Simulation summary

Ga at the As site near the In0.5Ga0.5As(110) interface with Al2O3 on top, 9.1 Å from interface 2 toward the In0.5Ga0.5As bulk, bottom (110) In0.5Ga0.5As/Al2O3 boundary, bonds to 2 Ga + 2 In | TASK (remark: one site in one model; one charge is only metastable; the same calculation in HSE06 missed its lab check) | Et − Ev (+2/+1), In0.5Ga0.5As: -0.46 eV | Et − Ev (+1/0), In0.5Ga0.5As: -0.28 eV